First-principles data

Q: What does r2SCAN with HSE06 band edges give for substitutional Sn on the Zr site (SnZr) in tetragonal ZrO2 (P42/nmc, no. 137) (remark: the host's gap may be too narrow; the carriers probably lie mostly on the host's atoms)?
A: The E(2−/0) - E_VBM is 4.49 eV and the E_CBM - E(2−/0) is 1.22 eV.

Q: What does r2SCAN+rVV10 give for one HF molecule in BPSG with an atomic ratio B:P:Si = 3:2:14 (modeled as Si28B6P4O75) (at the limiting constriction of one cell, ringed by 5 Si, 1 B, 1 P and 7 O atoms, centre 2.23 Å from the nearest atom of the unperturbed matrix, nearest contact H–O at 1.66 Å) (remark: the glass is a bond-switching model; for the intact gas, which may also react with the glass)?
A: The length of the diffusive jump over the energy barrier is 3.9 Å, the maximum net displacement of a glass atom in the jump over the barrier is 0.3 Å, the single-hop migration barrier from the shallower site (coarser settings) is 0.03 eV and the hopping barrier for that one jump from its deeper minimum, using coarser settings is 0.16 eV.

Q: What does HSE06 give for substitutional Pd on the Ga site (PdGa) in GaAs (remark: a charge may not be stable; a lower state may be missing)?
A: The photoluminescence linewidth at 300 K for recombination of a conduction-band electron with the defect in charge state 0 is 0.24 eV.

Q: What does r2SCAN+rVV10//rev-vdW-DF2 give for the sublimation Ga3(C6H14Sb)3(Me)6(s) → Ga3(C6H14Sb)3(Me)6(g) (C6H14Sb has SMILES C[CH](C)[Sb-][CH](C)C) (molecular crystal, space group P21/c, 4 formula units per primitive cell) (remark: the same calculation in rev-vdW-DF2 missed its lab check on differences between like compounds)?
A: The E_sub (no ZPE or thermal corrections) is 160.3 kJ mol⁻¹ and the latent heat of sublimation at 298 K, estimated by subtracting 2RT from the static energy is 155.4 kJ mol⁻¹.

Task: estimate the ωB97X-D3(BJ) result for gaseous HfCp2F (name: bis(cyclopentadienyl)fluorohafnium).
Answer: stockholder (Hirshfeld) charge on Hf 0.44 e, Hirshfeld partial charge on each cyclopentadienyl group -0.06 e, stockholder (Hirshfeld) charge on F -0.32 e, Hf Hirshfeld spin population 0.75, Hirshfeld spin population on each cyclopentadienyl ligand 0.12 and F Hirshfeld spin population 0.01

Q: What does r2SCAN+rVV10 give for the reaction MoCp2H2 → MoH(C5H5)2* + H* (MoCp2H2 = bis(cyclopentadienyl)dihydridomolybdenum) at a full inhibitor layer of aniline (bound by aniline → C6H6N* + ½ H2; 2.0 per nm²), less one molecule per cell, on bare W(110) slab (1.48 nm² periodic slab model) (remark: an unconfirmed saddle)?
A: The length of the reacting Mo–H bond in the transition-state structure is 2.27 Å and the length of the reacting H–W bond in the transition-state structure is 1.87 Å.

Task: estimate the harmonic transition-state theory on optB88-vdW//rev-vdW-DF2 result for the surface reaction CH3CH2CH2C_ads → CH3CH2CHC_ads + H_ads on RhAl(110), Al/Rh termination (remark: the same calculation in rev-vdW-DF2 missed its lab check on barriers).
Answer: log10 of the forward rate constant in s⁻¹ at 200 °C 8.2, log10 of the forward rate constant in s⁻¹ at 300 °C 8.9, log10 of the forward rate constant in s⁻¹ at 400 °C 9.4 and log10 of the site-normalized backward rate constant in s⁻¹ at unit coverages, 300 °C 6.4

Q: What does PBEsol (partly with r2SCAN force constants) + T-matrix and Boltzmann transport give for As in an interstitial position (As_i) in 3C-SiC (charge state +5, free-carrier scattering neglected, defect concentration 1 × 10²⁰ cm⁻³) (remark: the same calculation in r2SCAN missed its lab check on dopants that give free carriers; the defect's scattering is probably a little low)?
A: The mode-averaged phonon-defect scattering rate at 2 THz with only the interatomic force constants (IFCs) perturbed is 0.57 ns⁻¹, the mode-averaged phonon-defect scattering rate at 3 THz with only the interatomic force constants (IFCs) perturbed is 3.9 ns⁻¹, the mode-averaged phonon-defect scattering rate at 4 THz with only the interatomic force constants (IFCs) perturbed is 24 ns⁻¹, the mode-averaged phonon-defect scattering rate at 6 THz with only the interatomic force constants (IFCs) perturbed is 140 ns⁻¹, the mode-averaged phonon-defect scattering rate at 8 THz with only the interatomic force constants (IFCs) perturbed is 180 ns⁻¹ and the mode-averaged phonon-defect scattering rate at 12 THz with only the interatomic force constants (IFCs) perturbed is 290 ns⁻¹.

Task: estimate the r2SCAN on HSE06 geometries result for N on the Al site (NAl) in AlN (net charge +1, electron spin 1/2, roughly Cs local symmetry).
Answer: summed spin population Σρ(Al) 0.10 electrons and summed spin population Σρ(N) 0.90 electrons

Q: What does HSE06 on r2SCAN geometries give for an O atom (bonded to 2 Ga and 1 Zn; 2.72 Å from the defect) at an O vacancy (charge 0; the missing O was bonded to 1 In, 2 Ga and 1 Zn; nearest metals Ga at 1.5 Å, Ga at 1.7 Å, Zn at 2.2 Å, In at 2.4 Å and Ga at 3.5 Å) in amorphous InGaZnO4 (remark: such values missed their lab check; a learned potential made the glass)?
A: The C_Q (e²qQ/h) of ¹⁷O is 6.12 MHz.

Task: estimate the transition-state theory on optB88-vdW//r2SCAN+rVV10 result for methoxo(methyl)bis(methylcyclopentadienyl)hafnium adsorbed on a full inhibitor layer of acetylacetone (enol) (bound by Hacac → C5H7O2* + ½ H2; 2.5 per nm²) on bare Ru(0001) (1.57 nm² cell) (remark: not checked against measurements; with estimated vibrations).
Answer: Arrhenius desorption activation energy of the intact molecule at 250 °C 1.09 eV, base-10 logarithm of the rate constant for desorption of the intact molecule in s⁻¹ at 150 °C 5.7, base-10 logarithm of the rate constant for desorption of the intact molecule in s⁻¹ at 250 °C 8.2 and base-10 logarithm of the rate constant for desorption of the intact molecule in s⁻¹ at 350 °C 9.9

Q: What does PBEsol ΔSCF on r2SCAN+rVV10 geometries give for a surface Ta atom (bonded to 5 N, and to O of the adsorbate; 0.6 Å below the adsorbate-free surface's top heavy atom) beside intact adsorbed iPrOH on adsorbate-free cubic-phase TaN(100) with structural distortion (surface coverage 0.65 nm⁻²) (remark: its lab check passed, but had no case like this; the thin slab distorts; the surface is metastable, as it has a lower form; the slab is probably too thin, so it may be 0.4 eV off)?
A: The Ta 4f7/2 relative binding energy (substrate line set to zero) is -0.12 eV.

Q: What does HSE06 on r2SCAN geometries give for a Ga atom (bonded to 4 O at 1.80 to 1.86 Å) in In-Ga-O in the amorphous phase (In:Ga at. ratio 1:2) (defect-free quenched configuration #1) (remark: such values missed their lab check; a learned potential made the glass)?
A: The ⁷¹Ga quadrupolar coupling constant C_Q is 20.2 MHz.

Q: What does transition-state theory on r2SCAN+rVV10 give for the reaction SiMe3(NHSiMe3) → C6H18NSi2* + H* (by C-H scission; SiMe3(NHSiMe3) = hexamethyldisilazane) on bare Cu(111) slab (supercell area 0.88 nm², p_gas = 10 Pa) (remark: this method missed its lab check on sticking probabilities; assumes that the H is carried off; crowded by its periodic images)?
A: The base-10 logarithm of the per-site net rate in s⁻¹ at 150 °C, assuming no competing reactions is -4.8, the base-10 logarithm of the per-site net rate in s⁻¹ at 250 °C, assuming no competing reactions is -4.0, the base-10 logarithm of the per-site net rate in s⁻¹ at 350 °C, assuming no competing reactions is -3.5 and the base-10 logarithm of the per-site net rate in s⁻¹ at 450 °C, assuming no competing reactions is -3.1.

Task: estimate the PBE0-D3(BJ) result for gaseous SiMe2F2.
Answer: Si-C bond length (central atom to ligand) 1.844 Å, Si-F bond length (central atom to ligand) 1.597 Å, intrinsic atomic orbital charge on the central Si 1.73 e and QTAIM charge on the central Si 3.10 e

Q: What does DD-PBE0 on r2SCAN geometries give for an extra Cu atom in amorphous ZrO2 (mean over cells' lowest sites) (remark: not checked against measurements; a learned potential made the glass)?
A: The E(+/2+) - E_VBM is 2.72 eV.

Q: What does r2SCAN+rVV10 give for MeNCH2 adsorbed on hydroxylated α-Al2O3(0001), with 15.3 bridging OH per nm² (coverage 0.73 per nm², intact) (remark: not checked against measurements)?
A: The adsorption energy E_ads (negative = exothermic) is -0.51 eV.

Q: What does RPBE//rev-vdW-DF2 give for β-Ta2H (C222) (remark: not checked against measurements)?
A: The Gibbs free energy of formation at 200 °C from solid Ta and H2 gas at 1 bar (harmonic approximation) is 0.027 eV per atom, the Gibbs free energy of formation at 300 °C from solid Ta and H2 gas at 1 bar (harmonic approximation) is 0.054 eV per atom and the Gibbs free energy of formation at 400 °C from solid Ta and H2 gas at 1 bar (harmonic approximation) is 0.081 eV per atom.

Task: estimate the r2SCAN+rVV10//rev-vdW-DF2 result for the elementary step MoO(NH)Cl2* → MoONCl2* + H* on β-Mo2N(001) (Mo/N termination) (remark: the same calculation in rev-vdW-DF2 missed its lab check).
Answer: ETS − EIS, with the adsorbed reactant as initial state 1.22 eV

Task: estimate the r2SCAN result for a defect pair of substitutional W on the Hf site and H in an interstitial position (W_Hf–H_i) in m-HfO2 (charge -1, C1 symmetry, local vibrational mode: the highest of 2, mainly a stretch of W-H).
Answer: harmonic frequency shift on replacing the defect's hydrogen with deuterium -638.7 cm⁻¹ and harmonic H/D frequency ratio with the defect's H replaced by D 1.409

Q: What does rev-vdW-DF2 give for the reaction CCCC* → 2 C2* on Si-terminated MnP-type RhSi(011) (axes b < a < c) (remark: this method missed its lab check)?
A: The ETS − EIS, with the adsorbed reactant as initial state is 2.12 eV.

Q: What does scalar-relativistic PBE0 give for a neutral As atom interacting with a neutral Tc atom in vacuum (lowest state found, referenced to the free atoms) (remark: not checked against measurements)?
A: The V(r = 1.3 Å) is 40.65 eV, the V(r = 1.4 Å) is 24.59 eV, the V(r = 1.5 Å) is 14.13 eV, the V(r = 1.6 Å) is 7.395 eV, the V(r = 1.8 Å) is 0.469 eV and the V(r = 2 Å) is -1.987 eV.

Q: What does B2GP-PLYP-D3(BJ)//ωB97X-D3(BJ) give for gaseous HfCl3(NiPr2) (name: trichloro(diisopropylamido)hafnium) (remark: not checked against measurements)?
A: The vertical ionisation energy (VIE) is 8.76 eV, the adiabatic ionization potential is 8.27 eV, the adiabatic electron affinity (AEA) is 0.49 eV and the anion VDE is 1.45 eV.

Q: What does r2SCAN ΔSCF on HSE06 geometries give for an O atom (bonded to 2 Si at 1.65 to 1.66 Å with an angle of 145°; 1.7 Å from the defect's centre; 0.1 Å into the Si from the Si/SiO2 interface at the channel's upper face) at a Si dangling bond (backed by two Si and one O) (charge 0; spin moment 1 μB; 0.6 Å into the Si from the Si/SiO2 interface at the channel's upper face) in a stack of film of Hf0.5Zr0.5O2 on SiO2-covered Si(001) (remark: atoms' shifts narrowly missed their lab check; one small model of the interface; the mean of any spin-split line; includes this model's interface dipole)?
A: The O 1s binding energy shift with respect to the average peak position within the amorphous SiO2 on top of the channel without the defect is -1.13 eV.